Q: What does PBEsol give for CoFe3Ni4 in P4/mmm?
A: The magnetic moment per atom is 1.47 Bohr magnetons per atom.

Q: What does PBEsol+SOC give for Y₂Co₄In₃ in P3̄m1, no. 164?
A: The magnetic moment per atom is 0.34 Bohr magnetons per atom.

Task: estimate the PBEsol result for FeCoSi in P63/mmc.
Answer: magnetic moment per atom 0.71 Bohr magnetons per atom

Task: estimate the TASK result for Mg₂GdAg in I4/mmm, no. 139.
Answer: magnetic moment per atom 0.00 Bohr magnetons per atom

Q: What does PBEsol give for Ni₁₂Ag₃Sn in P4/mmm, no. 123?
A: The magnetic moment per atom is 0.26 Bohr magnetons per atom.

Q: What does LDA give for BaNi₄InO₇ in F4̄3m, no. 216 (tetrahedral magnetic structure)?
A: The magnetic moment per atom is 0.00 Bohr magnetons per atom.

Q: What does PBEsol give for NiSeO₄ (nickel selenate) in Cmcm, no. 63 (remark: not the ground state)?
A: The magnetic moment per atom is 0.33 Bohr magnetons per atom.

Task: estimate the HSE06+D3(BJ) result for Hf₂VS₄Se₂ in P3m1, no. 156.
Answer: magnetic moment per atom 0.11 Bohr magnetons per atom

Q: What does HSE06 give for Sc₃Cu₄ in I4/mmm, no. 139 (biaxially strained by +0.8% in the (001) plane)?
A: The magnetic moment per atom is 0.14 Bohr magnetons per atom.

Task: estimate the r2SCAN result for FePt₃Co₈ in P2/m, no. 10.
Answer: magnetic moment per atom 1.63 Bohr magnetons per atom

Q: What does r2SCAN+rVV10 give for CrMn₂I₆ in C2/m, no. 12 (biaxially strained by -0.5% in the (001) plane)?
A: The magnetic moment per atom is 1.56 Bohr magnetons per atom.

Task: estimate the r2SCAN result for SrPb₃V₂O₈ in Amm2, no. 38.
Answer: magnetic moment per atom 0.14 Bohr magnetons per atom

Q: What does r2SCAN+D3(BJ) give for V₂Sn₃S₆Se₄ in P3m1, no. 156 (uniaxial ε_[112̄0] = +3%, ε⊥ = 0)?
A: The magnetic moment per atom is 0.13 Bohr magnetons per atom.

Q: What does HSE12 give for Co6IrGe4 in P3m1 (remark: doubtful: the cell isn't fully relaxed)?
A: The magnetic moment per atom is 0.93 Bohr magnetons per atom.

Task: estimate the LDA (VWN) result for manganese aluminum boride MAB phase (biaxially strained by +2.4% in the (100) plane).
Answer: magnetic moment per atom 0.17 Bohr magnetons per atom

Q: What does HSE06 give for VNbO4 in Cmm2 (spins 120° spiral)?
A: The magnetic moment per atom is 0.00 Bohr magnetons per atom.